r²SCAN+rVV10 run on PdCoTi2 [P4/mmm, no. 123] finished: DOS near E_F (about ±0.4 eV) = 0.949 states/eV per atom, spin polarization near the Fermi level = 15.98 %, largest atomic spin magnetic moment = 1.327 Bohr magnetons
DFT (LDA) run on okayamalite (Ca2B2SiO7) finished: calculated direct band gap = 5.899 eV
DFT-HSE06 run on MgZrGa6 [P4/mmm], neutral Mg-on-Ga antisite (site 1 of 2), 32-atom cell, from the pure elements (remark: doubtful: it includes the strain energy of another functional's geometry) finished: energy of formation = 0.07 eV
HSE12 run on Cu13Pd3 [Amm2, no. 38] finished: DOS near E_F (about ±0.4 eV) = 0.194 states/eV per atom
DFT-HSE06 run on Ru2USi2 [I4/mmm, no. 139], (100) surface plane, 8.2 Å thick (remark: not the ground state) finished: DOS near E_F (about ±0.2 eV) = 0.386 states/eV per atom, spin polarization near the Fermi level = 3.46 %, largest atomic spin magnetic moment = 2.396 Bohr magnetons
DFT-PBEsol run on Zn10Cu2Mg [P-1, no. 2] finished: DOS near E_F (about ±0.4 eV) = 0.307 states/eV per atom
DFT-PBEsol run on Ti3Cu [Pm-3n], neutral Cu vacancy, 32-atom cell, Ti-rich finished: energy of formation = 2.54 eV
DFT-PBEsol run on ordered Hf0.5Zr0.5O2 [Pmn21, no. 31] finished: median optical transition energy = 8.240 eV, mixing enthalpy with respect to Pnma HfO2 and Pnma ZrO2 = 0.869 meV per atom
BEEF-vdW run on Pt5Ge [C2/m], (110) surface, 4.5 Å film finished: calculated energy band gap = 0.00 eV
rVV10 run on La2HFCl4 [C2/m, no. 12] finished: B_0 = 31 GPa
DFT-PBEsol run on SrZnC2N4 [P21/m], neutral C-on-Zn antisite, 32-atom cell, from the pure elements finished: energy of formation = 2.85 eV
DFT-HSE06 run on V3RuTe6 [R-3] (remark: not the ground state) finished: V/N = 24.3 Å³/atom
DFT-r2SCAN run on In2Cs2As2O [C2/m, no. 12] finished: B_0 = 24 GPa
DFT-PBEsol run on HfMgN2 [I41/amd, no. 141], point defect Au_Mg, sublattice concentration 1/8 (remark: doubtful) finished: net spin magnetic moment per cell = 0.372 Bohr magnetons, largest atomic spin magnetic moment = 0.130 Bohr magnetons
DFT (LDA) run on α-Ti2O3 (remark: doubtful: the average over energy may be far from the value at the Fermi level itself, and can even change the other way) finished: DOS near E_F (about ±0.4 eV) = 0.561 states/eV per atom
DFT-r2SCAN run on MnSc2TeO8 [Cmmm, no. 65], vanadium substitutional on tellurium, sublattice concentration 1/4 finished: largest atomic spin magnetic moment = 2.599 Bohr magnetons
DFT-PBEsol run on PbSe2 [I4/mcm, no. 140], point defect S_Se, sublattice concentration 1/16 finished: calculated E_gap (HOMO-LUMO) = 0.000 eV
DFT-r2SCAN run on La5Ga2 [C2/c], (001) surface, 13.0 Å film finished: vacuum work function = 3.10 eV
DFT-r2SCAN run on Bi2Mg6N [Fm-3m, no. 225] (remark: doubtful) finished: DOS near E_F (about ±0.4 eV) = 0.343 states/eV per atom
r²SCAN+D3(BJ) run on W4MoAl2 [R-3m, no. 166] finished: DOS near E_F (about ±0.4 eV) = 0.668 states/eV per atom, mixing enthalpy with respect to R-3m Al2W5 and R-3m Al2Mo5 = -26.80 meV per atom
DFT-PBEsol run on Pb3S2I2, film, in (110) orientation,, ca. 12 Å thick, in the ordered crystal's own setting, outermost Pb sites occupied by Ge finished: mean nearest-neighbour (NN) spacing = 2.721 Å, vertical height h between the lowest and highest atoms = 10.23 Å, nearest-neighbour separation between a substitutional atom and the host film = 2.291 Å
PET-OMat-S (machine-learned potential) run on Sn2TaSSe5 [Cm, no. 8], 2D form, 1-layer slab (remark: doubtful: it includes the strain energy of another functional's geometry) finished: heat of formation = -0.48 eV per atom
DFT-PBEsol run on Al3ZnSc2 [Pmm2, no. 25] finished: DOS near E_F (about ±0.4 eV) = 0.497 states/eV per atom, modulus of rigidity (Hill average) = 71.83 GPa, E_VRH = 169.8 GPa, VRH Poisson's ratio = 0.182
mBEEF run on Cu2Al [Cmcm], (001) surface, 8.5 Å film (remark: doubtful: it includes the strain energy of another functional's geometry) finished: surface energy per unit area = 1.26 J m⁻²